Simulation summary

[PBEsol] rubidium titanium selenide RbTi5Se8 (space group #12) (remark: doubtful: it relaxed to a cell whose proportions differ from the given one's by over 8%): mean density of states in a window of roughly ±0.4 eV centred on EF = 0.652 states/eV per atom
[AM05] calcium iridium oxide CaIrO3 (space group #182), platinum on the iridium site (Pt(Ir)), site fraction 1/6: mean density of states in a window of roughly ±0.4 eV centred on EF = 0.372 states/eV per atom